{"formula": "N-terminated B1 TiN(111) in contact with fcc iridium (111)", "case": "lower crystal first, 13:16 ratio of surface cells, max. strain 0.4%, 14° between close-packed directions of adjacent crystals", "xc": "PBEsol+SOC + Landauer transport", "remark": "the same calculation in r2SCAN missed its lab check on sharp joins of pure metals; an idealized interface", "specific resistance (resistance × area) [fΩ m²]": 1.47, "mean electron reflectivity (incidence from the lower TiN) [%]": 64.4, "mean electron reflectivity seen from the upper Ir [%]": 74.3, "conductance per area from the Landauer formula [×10¹⁵ S/m²]": 0.4711}
{"formula": "gas-phase reaction Hf(NH2)2(NMe2)2 → Hf(NH2)(NMe2)2 + NH2", "xc": "PBE0-D3(BJ)", "remark": "not checked against measurements", "bond dissociation energy at 298 K (as an enthalpy) [kJ/mol]": 425.3, "reaction entropy at 298 K and 1 bar [J/(mol K)]": 156}
{"formula": "a-Si3N4 slab terminated by NH2 (4.3 nm⁻²) and NH (4.3 nm⁻²)", "case": "reaction [C5H7O2]* + HfI4 → I* + [C5H7O2]HfI3 at a full inhibitor layer of acetylacetone (enol) (bound by Hacac + NH2* → C5H7O2* + NH3; 3.4 per nm²), surface cell area 1.16 nm², p = 10 Pa", "xc": "transition-state theory on rev-vdW-DF2//r2SCAN+rVV10", "remark": "not checked against measurements; a higher saddle may lie on the way; its edge-sharing tetrahedra may be unusually reactive; one patch of a glass that a learned potential made; the slab has a lower form; with estimated vibrations", "Arrhenius activation energy Ea with the adsorbed state as initial state, T = 250 °C [eV]": 3.88, "log10 of the forward rate constant from the adsorbed state (s⁻¹) at 250 °C": -24.3, "base-10 logarithm of the reverse rate coefficient in s⁻¹ at 250 °C": -16.4, "decadic logarithm of the reaction probability per incident molecule at 250 °C": -31.6}
{"formula": "MoO2Cl adsorbed on Mo(110)", "xc": "detailed balance with unit sticking on optB88-vdW//rev-vdW-DF2", "remark": "the same calculation in rev-vdW-DF2 missed its lab check on binding energies; some starts fell apart, so it may be short-lived", "desorption rate constant at 200 °C, log10(k/s⁻¹)": -38.9, "desorption rate constant at 300 °C, log10(k/s⁻¹)": -28.9, "desorption rate constant at 400 °C, log10(k/s⁻¹)": -21.8}
{"formula": "Co on free-standing pristine graphene under +4% biaxial strain (tensile)", "case": "TS for passing through the sheet", "xc": "r2SCAN+rVV10", "out-of-plane distance from the centre plane of the sheet [angstrom]": 0.46, "QB(Co) [e]": 0.73, "Hirshfeld atomic spin moment, Co [μ_B]": 0.84, "total magnetic moment [μ_B]": 1, "shortest Co–C distance d_min [angstrom]": 1.81, "distortion energy of the sheet [eV]": 8.64}
{"formula": "4H-silicon carbide", "case": "carbon-site boron, 4H phase, carbon k position, q = -1, 1×10²⁶ defects/m³, no scattering by free electrons or holes", "xc": "PBEsol (partly with r2SCAN force constants) + T-matrix and Boltzmann transport", "remark": "the same calculation in r2SCAN missed its lab check on dopants that give free carriers; the defect's scattering is probably a little low; the change in the bonds probably reaches beyond the atoms calculated", "in-plane (⊥ c) lattice thermal conductivity at room temperature [W m⁻¹ K⁻¹]": 412, "κph(300 K) along c [W m⁻¹ K⁻¹]": 340}
{"formula": "Cd-doped wurtzite ZnO with Cd on 41.7% of cation sites", "case": "σ = 0, Zn28Cd20O48 SQS (one configuration), homogeneous P reversal, wurtzite → h-BN-like → inverted wurtzite", "xc": "r2SCAN", "remark": "not checked against measurements", "barrier height for polarization switching [meV per formula unit]": 85.0, "ΔE(reversed − initial), same dopant site occupancy [meV per formula unit]": -1.2, "Psp (half the switching charge along c) [μC cm⁻²]": 75.6}
{"formula": "gas-phase dissociation SiMe2(OEt) → SiMe(OEt) + CH3", "xc": "B2GP-PLYP-D3(BJ)//ωB97X-D3(BJ)", "remark": "not checked against measurements", "dissociation energy at 0 K [eV]": 2.18}
{"formula": "ion-pair production in the gas phase (e + WCl5(NCO) → WCl5⁺ + NCO⁻ + e)", "xc": "B2GP-PLYP-D3(BJ)//ωB97X-D3(BJ)", "remark": "not checked against measurements", "0 K thermochemical limit for the reaction [eV]": 7.79}
{"formula": "gas-phase dissociative electron attachment e⁻ + SH(NEtMe) → S(NEtMe) + H⁻", "xc": "PBE0-D3(BJ)//ωB97X-D3(BJ)", "remark": "not checked against measurements", "0 K thermochemical limit for the reaction [eV]": 2.20}
{"formula": "a (100) superlattice of rutile TiO2 and SnO2", "case": "2 and 2 cation planes in turn, stress-free", "xc": "r2SCAN+rVV10", "remark": "not checked against measurements", "excess energy over the rutile end members, 0.5 TiO2 + 0.5 SnO2 [meV per formula unit]": 64.3}
{"formula": "NH3/m-ZrO2(001) (clean surface)", "case": "molecular adsorption, coverage 0.93 nm⁻²", "xc": "r2SCAN+rVV10", "remark": "the surface is metastable, as it has a lower form", "adsorption energy, defined as E(adsorbate/surface) − E(surface) − E(free adsorbate) [eV]": -1.51}
{"formula": "gas-phase reaction In(OEt) → InH + MeCHO", "xc": "PBE0-D3(BJ)//ωB97M-V", "remark": "not checked against measurements; the saddle lies below the separated products", "one-step enthalpy of the transition state relative to the reactants at 298 K [kJ/mol]": 126.1}
{"formula": "an isolated pair of neutral Ti and Zn atoms", "case": "lowest electronic state found", "xc": "scalar-relativistic r2SCAN", "splitting between the two lowest-energy electron configurations found (R = 1.3 Å) [eV]": 0.04, "splitting between the two lowest-energy electron configurations found (R = 1.4 Å) [eV]": 0.29, "splitting between the two lowest-energy electron configurations found (R = 1.5 Å) [eV]": 0.46, "splitting between the two lowest-energy electron configurations found (R = 1.6 Å) [eV]": 0.51, "splitting between the two lowest-energy electron configurations found (R = 1.8 Å) [eV]": 0.76, "splitting between the two lowest-energy electron configurations found (R = 2 Å) [eV]": 0.47}
{"formula": "Ga3PdSr", "sg": "#63", "case": "r2SCAN-relaxed structure, c < a < b", "xc": "PBEsol + Boltzmann transport with a constant mean free path", "remark": "the same calculation in r2SCAN missed its lab check", "1/(e·abs(mean RH)) at 295 K [×10²² cm⁻³]": 3.94, "Hall mobility at 295 K divided by the mean free path in nm [cm²/(V s)]": 0.778}
{"formula": "abstraction saddle point of the gas-phase reaction HfI4 + CH3 → HfI3 + CH3I", "case": "reaction path with spin multiplicity 2", "xc": "ωB97X-D3(BJ)", "magnitude of the imaginary wavenumber [1/cm]": 227, "total Hirshfeld charge of the reactant 1 fragment [e]": -0.02, "sum of atomic spin populations over the first reactant": 0.64}
{"formula": "TiO2 in the rutile structure with Ce occupying 4 of the Ti sites in 8 formula units", "case": "one quasi-random cell, stress-free, space group P1, the ideal rutile cell's axes a ≤ b, single domain at 0 K and fixed strain", "xc": "PBEsol", "remark": "the same calculation in r2SCAN+rVV10 missed its lab check; the rutile cell is partly reconstructed; the cell is polar, so this may be a frozen ferroelectric's response; undoped rutile TiO2 comes out much too soft", "lowest principal static dielectric constant": 25.9, "intermediate principal static dielectric constant": 39.3, "largest principal static dielectric constant": 42.4}
{"formula": "Si2N2O", "sg": "Cmc21", "case": "Sn on Si's site, charge -1, spin 1/2, about C1 symmetry", "xc": "HSE06", "remark": "this charge is never the stable one", "total spin population on the N atoms [electrons]": 0.29, "total spin population on the O atoms [electrons]": 0.23, "total spin population on the Si atoms [electrons]": 0.03, "total spin population on the Sn atoms [electrons]": 0.44}
{"formula": "amorphous Ga-Zn oxide (Ga:Zn = 1:2)", "case": "Ga atom (bonded to 4 O; 3.04 Å from the defect) at an O vacancy holding two H (charge +2; as one H on metal and a hydroxyl; the missing O was bonded to 2 Ga and 1 Zn; nearest metals Ga at 1.8 Å, Ga at 1.9 Å, Zn at 2.3 Å, Zn at 2.7 Å and Zn at 3.6 Å)", "xc": "LAK on r2SCAN geometries", "remark": "such values missed their lab check; a learned potential made the glass", "⁷¹Ga quadrupole coupling constant (C_Q) [MHz]": 11.7}
{"formula": "bare TiN(111), ending in Ti", "case": "etch step XeF2(g) → F (on 3 Ti) + XeF (near the surface, with no covalent bond to it) (XeF2 breaking its Xe-F bond), 0.93 nm^2 surface supercell", "xc": "r2SCAN+rVV10", "remark": "its electronic state is in doubt; r2SCAN+rVV10's magnetism here may be an artefact", "reaction ZPE change, ΔZPE_rxn (product minus separated reactants) [eV]": 0.00}
{"formula": "interstitial N2 molecule in amorphous In-Ga-Zn oxide (In:Ga:Zn = 2:2:1)", "case": "next to a void, where at charge 0 it settles as molecular N2, both N atoms lacking metal bonds, Fermi level at the bottom of the conduction band, N2 gas as the reference state", "xc": "DD-PBE0", "remark": "a learned potential made the glass; not checked against measurements; without dispersion; one site in one model", "charged-state formation energy (q = 0) [eV]": 0.42}
{"formula": "rutile TiO2 with 1 Ti replaced by In and 1 interstitial hydrogen in a supercell of 8 formula units", "case": "energetically most favorable arrangement found, stress-free (P1), referred to the ideal rutile cell with a ≤ b", "xc": "PBEsol", "remark": "not checked against measurements", "cell length a [angstrom]": 4.594, "lattice parameter b [angstrom]": 4.722, "unit-cell edge length c [angstrom]": 2.991, "formula-unit volume [Å^3]": 32.43, "greatest deviation of any interaxial angle from 90° [degrees]": 1.6}
{"formula": "transfer of one chlorine atom from adsorbed Mo(NH3)Cl5 to the Mo/N-terminated β-Mo2N(001) surface to leave adsorbed Mo(NH3)Cl4", "xc": "r2SCAN+rVV10//rev-vdW-DF2", "remark": "the same calculation in rev-vdW-DF2 missed its lab check; may include the slab's own magnetism; further bonds break past the saddle", "reaction barrier measured from the adsorbed reactant [eV]": 0.91}
{"formula": "gaseous MoCl5(PH3)", "xc": "ωB97M-V//PBE0-D3(BJ)", "ground-state spin multiplicity (2S+1)": 2}